Formula, System, Functional, Remark, Initial-state Ga 1s binding-energy shift (relative to its element's mean in the defect-free film) [eV], Initial-state Ga 1s binding-energy shift (relative to the same atom without the defect) [eV]
a-InGaZnO4 at a low density of 4.75 g/cm³, "Ga atom (bonded to 4 O; 3.96 Å from the defect) at an O vacancy holding one H (charge -1; as H on metal; the missing O was bonded to 2 In and 1 Ga; nearest metals Ga at 1.7 Å, In at 2.6 Å, Ga at 3.2 Å, Zn at 3.3 Å and In at 3.5 Å)", r²SCAN, "not checked against measurements; a learned potential made the glass; it may ionize in a larger cell; metals trap two of the electrons, and in HSE06 such forms are almost never as stable as charge +1; without the cell's charged background, about 0.2 eV higher per unit of positive charge; with the core hole its sign may differ", -0.28, 0.05
am-Ga2O3, "Ga atom (bonded to 5 O; 2.94 Å from the defect) at interstitial H (charge -1; as H on metal; nearest metals Ga at 1.5 Å, Ga at 2.9 Å, Ga at 2.9 Å, Ga at 3.0 Å and Ga at 3.3 Å)", r²SCAN, "not checked against measurements; a learned potential made the glass; usually not the lowest form at this charge; without the cell's charged background, about 0.2 eV higher per unit of positive charge; with the core hole its sign may differ", -0.11, -0.08
amorphous In-Ga-Zn oxide (In:Ga:Zn = 1:3:2), "Ga atom (bonded to 5 O; 3.33 Å from the defect) at interstitial H (charge -1; as H on metal; nearest metals Ga at 1.6 Å, Zn at 1.8 Å, Ga at 3.0 Å, Ga at 3.3 Å and Zn at 3.4 Å)", r²SCAN, "not checked against measurements; a learned potential made the glass; usually not the lowest form at this charge; without the cell's charged background, about 0.2 eV higher per unit of positive charge; with the core hole its sign may differ", -0.10, -0.11